Simulation summary

crystal, space group, case, method, remark, result
CuPN2, I-42d, "Te substituting for Cu, 1 in 8", DFT (PBEsol), doubtful, substitution energy 5.91 eV
CdHg2SeTe2, I-4m2, "Al substituting for Cd, 1 in 5", DFT (PBEsol), -, calculated HOMO-LUMO gap 0.000 eV
BaPdAgZn, R3m, "(11-20) surface, 9.0 Å film", DFT (PBEsol), -, electron work function 3.29 eV
YNb2Ru3(110), P4/mmm, film thickness 8.9 Å, r2SCAN meta-GGA, -, average nearest-neighbor distance 2.662 Å; slab thickness d between the centres of the outermost atoms 7.647 Å; minimum atomic pair distance r_min 2.483 Å
Sr2CaIn2As4, P-1, "V_Ca^0, 36-atom supercell, elemental reference states", HSE06 hybrid DFT, doubtful: it includes the strain energy of another functional's geometry, formation enthalpy 3.45 eV
Hf6PdSb, Pm-3, -, r2SCAN-L, -, electronic density of states near the Fermi level (within about 0.4 eV) 0.953 states/eV per atom
NaAgCdSe2(11-20), P3m1, film thickness 4.3 Å, rMS-RPBEl, doubtful: it includes the strain energy of another functional's geometry, surface energy per unit area 0.20 J m-2
Sr4TiCoO8, Cmmm, -, DFT (PBEsol), -, heat of formation -2.69 eV/atom
Sc3Cu2Ga9, C2/m, "Y_Sc (next to 2 Cu and 10 Ga), 1 out of 6", HISS, -, electronic density of states near the Fermi level (within about 0.4 eV) 0.272 states/eV per atom
ordered Si0.5Ge0.5, P1, "V_Si^0 (site 4 of 7), 28-atom simulation cell, Ge-rich chemical potentials", DFT-LDA, doubtful: it includes the strain energy of another functional's geometry, formation enthalpy 2.90 eV
TiAl3-type Pd3In, -, "erbium-for-palladium substitution (site 1 of 2), site fraction 1/24", DFT (PBEsol), -, electronic density of states near the Fermi level (within about 0.4 eV) 0.573 states/eV per atom; spin polarization ratio near the Fermi energy -23.32 %; total spin moment per cell 2.696 Bohr magnetons; largest on-site spin moment 2.658 Bohr magnetons
Mg2Sn3O8, C2/m, -, DFT (PBEsol), -, heat of formation -2.01 eV/atom
Pb7S6Se, R-3, "V_S^0, 28-atom supercell, elemental reference states", HSE06 hybrid DFT, doubtful: it includes the strain energy of another functional's geometry, formation enthalpy 2.35 eV
InGaAl4Sb6, Pm, "Ga_Sb^0 (site 4 of 6), 48-atom simulation cell", r2SCAN meta-GGA, -, average outward displacement of the defect's nearest neighbors -0.152 Å; maximum atomic displacement in the host lattice 0.194 Å
Ir3PtAl4, P4/mmm, -, r2SCAN meta-GGA, -, heat of formation -1.02 eV/atom
CaHe2ZrF6, Fm-3m, "(110) surface, 6.0 Å film", HSE06 hybrid DFT, -, calculated minimum direct energy gap 8.834 eV
SrNi10Au2B6, P1, pair in the far arrangement, HSE06 hybrid DFT, -, electronic density of states near the Fermi level (within about 0.4 eV) 0.300 states/eV per atom
Ni2In3, P-3m1, "Sb_Ni, 1 out of 12", AM05, -, electronic density of states near the Fermi level (within about 0.4 eV) 0.319 states/eV per atom
HfSnS2Te2, P2/m, "2D slab, layer number N = 1", DFT-LDA, doubtful: it includes the strain energy of another functional's geometry, heat of formation -0.63 eV/atom
Y3TaPd12, P4/mmm, "neutral Y-on-Pd antisite (site 4 of 5), 32-atom cell, from the pure elements", r2SCAN+SOC, doubtful: it includes the strain energy of another functional's geometry, formation enthalpy 1.49 eV
In2Al4N3P3, Cm, -, HSE06 hybrid DFT, -, heat of formation -0.34 eV/atom
Zr2TiPd4Sb4, I-42m, -, M06-SX, -, calculated VBM–CBM gap 0.73 eV
Y6BiO12, R-3, "N_O (4-fold site), with 4.17% nitrogen", HSE06 hybrid DFT, -, electronic density of states near the Fermi level (within about 0.4 eV) 0.074 states/eV per atom
Ti6MnIn2, P-62m, -, r2SCAN meta-GGA, -, a-axis lattice constant 7.674 Å; cell length c 3.128 Å
In2Ga4AlSb7, Imm2, "H_i^0, 28-atom simulation cell", r2SCAN meta-GGA, -, maximum atomic displacement in the host lattice 0.531 Å
HfPd2Ag, P4/mmm, "H_i^0, 32-atom simulation cell", optB88-vdW, -, electronic density of states near the Fermi level (within about 0.4 eV) 0.367 states/eV per atom
V4CuTe8(001), F-43m, film thickness 16.1 Å, DFT (PBEsol), -, total magnetic moment per atom 0.45 μB/atom
Hf5Ge3N, P63/mcm, -, DFT (PBEsol), -, electronic density of states near the Fermi level (within about 0.4 eV) 0.389 states/eV per atom
Sr2Cu2SSeF2, P4mm, "Zn_Cu, 1 out of 8", r2SCAN meta-GGA, -, calculated widest band gap in the vicinity of the Fermi level 1.458 eV; calculated HOMO-LUMO gap 0.000 eV
Zr4NiGa(101), P4/mcc, film thickness 4.1 Å, DFT-LDA, -, calculated VBM–CBM gap 0.00 eV
Zr5MnSb2, I4/mcm, -, DFT-LDA, -, total magnetic moment per atom 0.13 μB/atom
ZrNb5N6, R32, "O_i^0, 48-atom simulation cell", HSE06 hybrid DFT, -, electronic density of states near the Fermi level (within about 0.4 eV) 0.219 states/eV per atom